| crystal | space group | functional | result |
|---|---|---|---|
| C6H16F2N2O6SU | P-1 | r2SCAN+rVV10 | Bader volume averaged over N sites 12.0 Å^3; Bader volume averaged over H sites 5.0 Å^3; Bader volume averaged over U sites 14.3 Å^3; Bader volume averaged over C sites 7.8 Å^3; Bader volume averaged over O sites 16.4 Å^3; Bader volume averaged over S sites 3.5 Å^3 |
| V$_7$As$_4$ | C2/m, No. 12 | DFT (r2SCAN) | Bader volume averaged over V sites 11.3 Å^3; Bader volume averaged over As sites 19.7 Å^3 |
| LiCeOSe | P4/nmm, No. 129 | DFT (r2SCAN) | Bader volume averaged over Li sites 3.5 Å^3; Bader volume averaged over Ce sites 19.3 Å^3; Bader volume averaged over O sites 13.0 Å^3; Bader volume averaged over Se sites 38.2 Å^3 |
| Nd$_5$Ir$_3$ | P4/ncc, No. 130 | DFT (r2SCAN) | Bader volume averaged over Nd sites 21.7 Å^3; Bader volume averaged over Ir sites 32.7 Å^3 |
| ordered Hf$_{0.5}$Zr$_{0.5}$Pt$_2$Al | P$\bar{6}$m2, No. 187 | DFT (r2SCAN) | Bader volume averaged over Hf sites 13.0 Å^3; Bader volume averaged over Zr sites 13.0 Å^3; Bader volume averaged over Pt sites 24.5 Å^3; Bader volume averaged over Al sites 6.2 Å^3 |
| BaAg$_2$GeSe$_2$S$_2$ | C2, No. 5 | r2SCAN+rVV10 | Bader volume averaged over Ag sites 21.7 Å^3; Bader volume averaged over Ba sites 26.6 Å^3; Bader volume averaged over Ge sites 13.7 Å^3; Bader volume averaged over Se sites 30.4 Å^3; Bader volume averaged over S sites 27.0 Å^3 |
| Sb$_2$SeBr | R$\bar{3}$m, No. 166 | r2SCAN+rVV10 | Bader volume averaged over Sb sites 28.9 Å^3; Bader volume averaged over Se sites 32.6 Å^3; Bader volume averaged over Br sites 34.5 Å^3 |
| CuAgAu$_2$ | I4/mmm, No. 139 | DFT (r2SCAN) | Bader volume averaged over Cu sites 11.9 Å^3; Bader volume averaged over Ag sites 15.2 Å^3; Bader volume averaged over Au sites 18.5 Å^3 |
| SrCeTi$_2$O$_6$ | I$\bar{4}$2m, No. 121 | r2SCAN+U | Bader volume averaged over Sr sites 15.3 Å^3; Bader volume averaged over Ce sites 17.3 Å^3; Bader volume averaged over Ti sites 7.0 Å^3; Bader volume averaged over O sites 12.3 Å^3 |
| FePt$_{15}$Zn$_4$ | P4/mmm, No. 123 | DFT (r2SCAN) | Bader volume averaged over Fe sites 9.4 Å^3; Bader volume averaged over Pt sites 16.4 Å^3; Bader volume averaged over Zn sites 9.7 Å^3 |
| Ba3Rh2RuO9 | R3m | DFT (r2SCAN) | Bader volume averaged over Ba sites 22.3 Å^3; Bader volume averaged over Rh sites 10.7 Å^3; Bader volume averaged over Ru sites 9.7 Å^3; Bader volume averaged over O sites 12.2 Å^3 |
| Sc$_3$SnB | Pm$\bar{3}$m, No. 221 | DFT (r2SCAN) | Bader volume averaged over Sc sites 12.2 Å^3; Bader volume averaged over Sn sites 42.6 Å^3; Bader volume averaged over B sites 21.3 Å^3 |
| GeAsTe | Pnna, No. 52 | r2SCAN+rVV10 | Bader volume averaged over Ge sites 19.4 Å^3; Bader volume averaged over As sites 29.1 Å^3; Bader volume averaged over Te sites 39.9 Å^3 |
| Y$_3$MgAl$_8$ | R3m, No. 160 | DFT (r2SCAN) | Bader volume averaged over Y sites 17.1 Å^3; Bader volume averaged over Mg sites 7.4 Å^3; Bader volume averaged over Al sites 22.3 Å^3 |
| SrFeF$_5$ | C2/c, No. 15 | r2SCAN+U | Bader volume averaged over Sr sites 17.0 Å^3; Bader volume averaged over Fe sites 7.3 Å^3; Bader volume averaged over F sites 16.9 Å^3 |
| In2GaAs3 | I-4m2 | r2SCAN+rVV10 | Bader volume averaged over In sites 22.9 Å^3; Bader volume averaged over Ga sites 17.4 Å^3; Bader volume averaged over As sites 31.3 Å^3 |
| Sc5Sn | Cmmm | DFT (r2SCAN) | Bader volume averaged over Sc sites 19.2 Å^3; Bader volume averaged over Sn sites 40.9 Å^3 |
| Rh$_3$IrPt$_2$ | P4/mmm, No. 123 | DFT (r2SCAN) | Bader volume averaged over Rh sites 13.3 Å^3; Bader volume averaged over Ir sites 14.7 Å^3; Bader volume averaged over Pt sites 15.7 Å^3 |
| NiPdCu | I4mm, No. 107 | DFT (r2SCAN) | Bader volume averaged over Ni sites 11.1 Å^3; Bader volume averaged over Pd sites 15.0 Å^3; Bader volume averaged over Cu sites 11.2 Å^3 |
| Hg$_3$(SeO$_4$)(TeO$_3$)$_2$ | P2$_1$, No. 4 | r2SCAN+rVV10 | Bader volume averaged over Hg sites 18.5 Å^3; Bader volume averaged over Te sites 17.9 Å^3; Bader volume averaged over Se sites 8.2 Å^3; Bader volume averaged over O sites 14.0 Å^3 |
| CaAu$_2$ZnAl | I$\bar{4}$m2, No. 119 | DFT (r2SCAN) | Bader volume averaged over Ca sites 14.2 Å^3; Bader volume averaged over Au sites 30.9 Å^3; Bader volume averaged over Zn sites 15.1 Å^3; Bader volume averaged over Al sites 9.4 Å^3 |
| TlHgGaCl$_4$ | C2/m, No. 12 | r2SCAN+rVV10 | Bader volume averaged over Tl sites 31.7 Å^3; Bader volume averaged over Hg sites 41.1 Å^3; Bader volume averaged over Ga sites 10.9 Å^3; Bader volume averaged over Cl sites 33.6 Å^3 |
| Mn3ReO6 | P1 | r2SCAN+U | Bader volume averaged over Mn sites 9.8 Å^3; Bader volume averaged over Re sites 9.4 Å^3; Bader volume averaged over O sites 11.9 Å^3 |
| ScRh$_4$Ge$_2$ | Pnma, No. 62 | DFT (r2SCAN) | Bader volume averaged over Sc sites 10.3 Å^3; Bader volume averaged over Rh sites 17.0 Å^3; Bader volume averaged over Ge sites 12.7 Å^3 |
| Li$_3$ScTi$_2$S$_6$ | P$\bar{1}$, No. 2 | DFT (r2SCAN) | Bader volume averaged over Li sites 3.6 Å^3; Bader volume averaged over Sc sites 9.8 Å^3; Bader volume averaged over Ti sites 9.7 Å^3; Bader volume averaged over S sites 27.0 Å^3 |
| ordered Zr$_{0.25}$Ti$_{0.75}$Ni$_3$ | P4/mmm, No. 123 | DFT (r2SCAN) | Bader volume averaged over Zr sites 11.8 Å^3; Bader volume averaged over Ti sites 8.9 Å^3; Bader volume averaged over Ni sites 12.5 Å^3 |
| Cs2KTlF6 | Fm-3m | DFT (r2SCAN) | Bader volume averaged over Cs sites 36.5 Å^3; Bader volume averaged over K sites 17.8 Å^3; Bader volume averaged over Tl sites 14.6 Å^3; Bader volume averaged over F sites 17.0 Å^3 |
| La$_5$IrGe$_2$ | Pbam, No. 55 | DFT (r2SCAN) | Bader volume averaged over La sites 25.5 Å^3; Bader volume averaged over Ir sites 35.4 Å^3; Bader volume averaged over Ge sites 35.9 Å^3 |
| TiPtP | Pnma, No. 62 | DFT (r2SCAN) | Bader volume averaged over Ti sites 10.0 Å^3; Bader volume averaged over Pt sites 18.4 Å^3; Bader volume averaged over P sites 15.2 Å^3 |
| TaVMoO$_6$ | P$\bar{3}$1c, No. 163 | r2SCAN+U | Bader volume averaged over Ta sites 8.9 Å^3; Bader volume averaged over V sites 7.7 Å^3; Bader volume averaged over Mo sites 10.8 Å^3; Bader volume averaged over O sites 12.1 Å^3 |
| Ba$_2$Pd$_6$BP | R$\bar{3}$m, No. 166 | DFT (r2SCAN) | Bader volume averaged over Ba sites 23.7 Å^3; Bader volume averaged over Pd sites 19.4 Å^3; Bader volume averaged over B sites 7.6 Å^3; Bader volume averaged over P sites 18.6 Å^3 |
| La$_4$Pt$_3$Au | Pmm2, No. 25 | DFT (r2SCAN) | Bader volume averaged over La sites 22.2 Å^3; Bader volume averaged over Pt sites 29.6 Å^3; Bader volume averaged over Au sites 29.6 Å^3 |